Computed values

Task: estimate the HSE06+D3 result for Al6Se5S [P3m1].
Answer: electron effective mass 0.50 electron masses

Task: estimate the rVV10 result for C<sub>2</sub>H<sub>6</sub>Se<sub>6</sub> [No. 14] (-0.5% [010] uniaxial strain).
Answer: electron effective mass 1.28 electron masses

Task: estimate the r2SCAN meta-GGA result for Pb6Zn4Se4TeS5 [Pm] (on the lattice of Pb6Sn4Se4TeS5).
Answer: electron effective mass 0.31 electron masses

Task: estimate the rev-vdW-DF2 result for GeSn2Zn3O6 [P4mm] (on the lattice of CdSn2Zn3O6).
Answer: electron effective mass 0.57 electron masses

Q: What does r2SCAN meta-GGA give for potassium aluminate [No. 61] ((001)-plane biaxial strain: +0.8%)?
A: The electron effective mass is 0.43 electron masses.

Task: estimate the rev-vdW-DF2 result for Hf2ZrSnS8 [P1] (at 1 GPa) (remark: doubtful).
Answer: electron effective mass 0.49 electron masses

Q: What does r²SCAN+D3(BJ) give for BiBa<sub>2</sub>Sb<sub>3</sub>S<sub>8</sub> [No. 8]?
A: The electron effective mass is 0.29 electron masses.

Task: estimate the WC result for Na2ZnSnCl6 [R3].
Answer: electron effective mass 0.70 electron masses

Q: What does DFT (PBEsol) give for NbTaAg<sub>6</sub>S<sub>8</sub> [No. 115] (remark: doubtful)?
A: The electron effective mass is 0.52 electron masses.

Task: estimate the DFT (PBEsol) result for Zn2HgS2Te [Cm].
Answer: electron effective mass 0.07 electron masses

Task: estimate the DFT (PBEsol) result for Be<sub>2</sub>Cd<sub>3</sub>STe<sub>4</sub> [No. 8] (+4.5% shear, axes [010] and [100]).
Answer: electron effective mass 0.14 electron masses

Task: estimate the DFT-LDA result for C<sub>5</sub>FeTe<sub>5</sub> [No. 15].
Answer: electron effective mass 2.69 electron masses

Q: What does r²SCAN+D3(BJ) give for Bi2Si3S9 [P63/m]?
A: The electron effective mass is 0.91 electron masses.

Task: estimate the r²SCAN+rVV10 result for HfZrGeO6 [P3m1].
Answer: electron effective mass 1.24 electron masses

Q: What does HSE06 hybrid DFT give for strontium hexafluorosilicate [No. 148]?
A: The electron effective mass is 0.59 electron masses.

Task: estimate the rev-vdW-DF2 result for AuCl3 [P21/c].
Answer: electron effective mass 1.77 electron masses

Q: What does rev-vdW-DF2 give for InAlSi<sub>2</sub>Te<sub>6</sub> [No. 149] (remark: doubtful)?
A: The electron effective mass is 0.22 electron masses.

Q: What does DFT (PBEsol) give for BiScPb<sub>2</sub>O<sub>6</sub> [No. 225]?
A: The electron effective mass is 0.43 electron masses.

Task: estimate the vdW-DF3-opt2 result for Sn2BO3Br [P321].
Answer: electron effective mass 0.88 electron masses

Task: estimate the HLE17 result for GaHgF<sub>5</sub> [No. 71].
Answer: electron effective mass 0.51 electron masses

Q: What does rVV10 give for C<sub>2</sub>H<sub>4</sub>O<sub>2</sub>SSe [No. 7] (at p = 1.5 GPa)?
A: The electron effective mass is 0.91 electron masses.

Q: What does MS0 give for a free-standing 2D crystal of Ge<sub>2</sub>SeTe (remark: doubtful: the cell isn't fully relaxed)?
A: The electron effective mass is 0.10 electron masses.

Task: estimate the DFT (PBEsol) result for tetragonal double perovskite AuAgCs<sub>2</sub>Cl<sub>6</sub> (+2.4% [001] uniaxial strain).
Answer: electron effective mass 0.30 electron masses

Task: estimate the LDA (VWN) result for IrZrLiSi [No. 216].
Answer: electron effective mass 0.44 electron masses